Computed values

HfSi5C6 [R3] by DFT-HSE06 -> calculated band-gap energy 2.22 eV